First-principles data

Calculations on La2MgSn [Fm-3m] with r2SCAN yield a La–Mg nearest-neighbor distance of 3.41 Å and a La–Sn nearest-neighbor distance of 3.41 Å.
Calculations on Cs2Rb2ZnAs2 [R-3m] with r²SCAN + SOC yield a hole-band spin splitting of 0.00 meV, an α (VB spin splitting) of 0.00 eV Å, a spin splitting of the conduction band of 0.00 meV and a spin-splitting strength α in the conduction band of 0.00 eV Å.
With r2SCAN, we obtain for Ca6Sn2ON [Fm-3m] a G of 38.5 GPa, a Young modulus of 94.9 GPa, a Poisson's ratio of 0.23, a mass per unit volume of 3.70 g/cm3, a bulk modulus (K) of 59.3 GPa and a universal elastic anisotropy (AU) of 0.73.
With r2SCAN, we obtain for CuPd2Ta [Pmmn] a density of states at the Fermi energy of 0.48 per eV per atom.
Calculations on SrCa2AuN [P4/mmm] with r2SCAN yield a gold 5d occupation number per atom of 9.9, a normalized first moment of the occupied Au 5d projected density of states about EF of -4.44 eV, a nitrogen 2p occupation number per atom of 4.9 and a normalized first moment of the occupied N 2p projected density of states about EF of -1.93 eV.
Calculations on Hg2PaBr4 [C2/m] with r²SCAN+rVV10 yield a band center ε_4p − E_VBM of occupied Br states of -3.62 eV.
With r²SCAN+rVV10, we obtain for Au3Sb4Sm3 [I-43d] a stiffness coefficient c11 of 147 GPa, a stiffness coefficient c12 of 60.5 GPa and a stiffness coefficient c44 of 48.1 GPa.
With r2SCAN, we obtain for Zr2Cr4Ge3C3 [C2/c] a partial DOS of Zr 4d states at EF per eV and Zr atom of 0.48, a partial DOS of Cr 3d states at EF per eV and Cr atom of 0.86, a partial DOS of Ge 4s states at EF per eV and Ge atom of 0.023, a partial DOS of Ge 4p states at EF per eV and Ge atom of 0.22 and a partial DOS of C 2p states at EF per eV and C atom of 0.068.
When PdP2 (NiP2 type, C2/c) is measured, the density is 5.631 g/cm³ (calculated from the unit cell). With r2SCAN, we obtain for PdP2 [Pa-3] a G of 98.9 GPa, a Young modulus of 244 GPa, a Poisson's ratio of 0.23, a mass per unit volume of 5.91 g/cm3, a bulk modulus (K) of 152 GPa and a universal elastic anisotropy (AU) of 0.44.
With r2SCAN, we obtain for BNaS2 [R-3c] a G of 6.8 GPa, a Young modulus of 18.4 GPa, a Poisson's ratio of 0.36, a mass per unit volume of 1.99 g/cm3, a bulk modulus (K) of 21.2 GPa and a universal elastic anisotropy (AU) of 0.41.
Calculations on C6H6IKO4S [P21/c] with r²SCAN+rVV10 yield an in-plane conduction-band effective mass of 4.0 m_0, an electron density-of-states effective mass of 5.6 m_0, an effective density of states in the conduction band at 300 K of 3.4e+20 per cm³, an energy of the next conduction band above the lowest one of 0.00 eV, an effective mass (holes) of 4.1 m_0 and a mh* (∥ layers) of 2.7 m_0.
With r2SCAN, we obtain for CsIn7S9 [Pmmn] a bandgap (r2SCAN, SOC not included) of 2.04 eV.
With r²SCAN+rVV10 shifted to the HSE06 gap, we obtain for AlBr6Rb [P1] a n(589 nm) at 30° from c of 1.70, a refractive index at 589 nm for light polarized at 29° to b of 1.74 and a RI at 589 nm (vibration direction 43° from a) of 2.54.
Calculations on Ga3Ir4MnY2 [P-4m2] with r2SCAN yield a compression modulus of 150 GPa.
Calculations on CdF4KTl [I4mm] with r²SCAN shifted to the HSE06 gap yield an ordinary refractive index at 589 nm of 1.67 and a refractive index for 589 nm light polarised parallel to the c-axis of 1.68.
Calculations on Ga9Mg3Ni2 [Immm] with r2SCAN yield a density of states at the Fermi energy of 0.23 per eV per atom.
Calculations on Hf3Mo2Pt [P-3m1] with r2SCAN yield a Bader partial charge averaged over Hf sites of 1.33 e, a Bader partial charge averaged over Mo sites of -0.92 e and a Bader partial charge averaged over Pt sites of -2.16 e.
Calculations on CaPd4Sb2 [P42/mnm] with r2SCAN yield a density of states at the Fermi energy of 0.50 per eV per atom.
With r2SCAN, we obtain for AgAu2Mg4Rh [R-3m] a G of 34.3 GPa, a Young modulus of 91.8 GPa, a Poisson's ratio of 0.34, a mass per unit volume of 8.70 g/cm3, a bulk modulus (K) of 95.1 GPa and a universal elastic anisotropy (AU) of 3.3.
With r2SCAN, we obtain for C5Ta4W [R-3m] a Bader partial charge averaged over Ta sites of 2.01 e, a Bader partial charge averaged over W sites of 1.70 e and a Bader partial charge averaged over C sites of -1.95 e.
With r2SCAN, we obtain for YNi4Sn [F-43m] a σ_abs/V for a small spherical nanoparticle in water at λ = 400–700 nm of 14 μm²/μm³ and a σ_abs/V for a small spherical nanoparticle in water at λ = 700–1350 nm of 6.0 μm²/μm³.
Calculations on Li3Mg2O6Pd [C2/m] with r2SCAN yield a density of states at the Fermi energy of 0.33 per eV per atom.
Calculations on the 121Sb Mössbauer spectrum of FeO6SbSn [P42nm] with r2SCAN yield a δ(Sb) relative to InSb of 8.21 mm/s, a Sb quadrupole coupling constant of 2.04 mm/s, a principal component of the electric field gradient at the antimony site of -4.66 ×10²¹ V/m² and an asymmetry parameter η of the Sb EFG tensor of 0.41.
With r2SCAN, we obtain for InO6SbSr2 [C2/m] a b-axis electron effective mass of 0.32 m_0, a mn* at 13° to the bc-plane normal of 0.36 m_0 and an electron mass 13° off the c-axis of 0.38 m_0.